Simulation summary

At the DFT (PBE) level, the (10-11) surface of α-Zr (space group P63/mmc) (12.1 Å film) (remark: doubtful: it includes the strain energy of another functional's geometry) shows a surface energy of 1.58 J/m2. As measured, Zr (α (hcp), P63/mmc) has a mean surface energy of 1.9 J/m².
According to DFT-LDA, C40 tantalum disilicide(0001) (t_film = 8.7 Å) (remark: doubtful: it includes the strain energy of another functional's geometry) has a surface energy of 2.69 J/m2.
At the DFT (PBE) level, NiPdGe₂(010) (space group P2₁/m, No. 11) (t_film = 7.1 Å) shows a surface energy of 1.21 J/m2.
According to MACE-MPA-0 (machine-learned potential), Fe₂GeSi(010) (space group Pmn2₁, No. 31) (t_film = 11.0 Å) has a surface energy of 1.87 J/m2.
At the EAM (force field) level, Al₄Ag₃(100) (space group C2/m, No. 12) (t_film = 11.4 Å) shows a surface energy of 1.06 J/m2.
According to DFT (PBE), the (010) surface of CaV2O6 (space group C2/m) (5.5 Å film) has a surface energy of 0.30 J/m2.
At the DFT (PBEsol) level, the (001) surface of Nb3CN2 (space group Immm) (14.1 Å film) shows a surface energy of 2.13 J/m2.
According to PET-OMAD-S (machine-learned potential), orthorhombic zinc germanium nitride(100) (space group Pna2₁, No. 33) (t_film = 11.0 Å) has a surface energy of 1.69 J/m2.
According to DFT (PBE), the (100) surface of GeAs (space group I4mm) (16.8 Å film) has a surface energy of 0.55 J/m2.
At the DFT (PBE) level, Al₃NbTi₂(101̄0) (space group P3̄m1, No. 164) (t_film = 11.7 Å) (remark: doubtful: it includes the strain energy of another functional's geometry) shows a surface energy of 1.87 J/m2.
According to DFT (PBE), Ni₂HfSi₂(100) (space group I4/mmm, No. 139) (t_film = 3.8 Å) has a surface energy of 2.02 J/m2.
According to PET-OMat-S (machine-learned potential), VHfO₄(010) (space group Cmmm, No. 65) (t_film = 6.6 Å) has a surface energy of 0.67 J/m2.
According to DFT (PBE), Al₂NiRu(110) (space group P4/mmm, No. 123) (t_film = 6.3 Å) (remark: doubtful: it includes the strain energy of another functional's geometry) has a surface energy of 1.92 J/m2.
According to PET-OMat-S (machine-learned potential), GaBAs₂(112̄0) (space group R3m, No. 160) (t_film = 3.7 Å) has a surface energy of 0.36 J/m2.
At the DFT-LDA level, the (100) face of niobium diarsenide (NbAs₂) (space group C2/m, No. 12) (t_film = 8.1 Å) shows a surface energy of 1.73 J/m2.
At the rSCAN level, Ga₃Ni₂(0001) (space group P3̄m1, No. 164) (t_film = 14.8 Å) (remark: doubtful: it includes the strain energy of another functional's geometry) shows a surface energy of 1.62 J/m2.
At the SevenNet-0 (machine-learned potential) level, the (0001) surface of Nb2Mn (space group P-3m1) (14.2 Å film) shows a surface energy of 2.21 J/m2.
According to MACE-MPA-0+D3(BJ) (machine-learned potential), wurtzite aluminum nitride(101̄0) (t_film = 16.2 Å) has a surface energy of 2.49 J/m2.
At the DFT (PBEsol) level, Pb₂SSe(100) (space group P4/nmm, No. 129) (t_film = 6.4 Å) shows a surface energy of 0.52 J/m2.
At the PBEsol+D3(BJ) level, Nowotny–Juza CdLiAs(110) (t_film = 11.2 Å) (remark: doubtful: it includes the strain energy of another functional's geometry) shows a surface energy of 0.85 J/m2.
According to MACE-MPA-0 (machine-learned potential), the (11-20) surface of TiGeCSi (space group P3m1) (3.6 Å film) has a surface energy of 1.26 J/m2.
At the DFT (PBEsol) level, the (100) surface of AgAuTe (space group Cmcm) (6.6 Å film) shows a surface energy of 0.25 J/m2.
At the DFT (PBE) level, the (11-20) surface of sudburyite (PdSb) (space group P63/mmc) (12.3 Å film) shows a surface energy of 0.67 J/m2.
According to DFT (PBE), beta-silicon nitride(0001) (t_film = 5.8 Å) (remark: doubtful: it includes the strain energy of another functional's geometry) has a surface energy of 2.58 J/m2. In the lab, Si3N4 (phase not stated) shows a mean surface energy of 1.8 J/m² (clean powder surface).